DFT results

With optB88-vdW on rev-vdW-DF2 geometries, we obtain for an ordered monolayer of the thiol C6H6S (R-SH → RS* + ½ H2, R = phenyl) on pristine (111) facet of Rh (3.22 molecules per nm², 1 per cell) (remark: not checked against measurements) a monolayer formation energy per molecule from the uncoated substrate and the vapor (negative values favorable) of -2.25 eV.
With optB88-vdW on rev-vdW-DF2 geometries, we obtain for an ordered monolayer of the phosphonic acid C10H6F17O3P (R-PO(OH)2 → RPO3H* + H*, R = 1H,1H,2H,2H-perfluorodecyl, H* on a surface anion) on bare wurtzite ZnO(10-10) (2.39 molecules per nm², 2 per cell) (remark: not checked against measurements) a monolayer formation energy per molecule from the uncoated substrate and the vapor (negative values favorable) of -4.50 eV.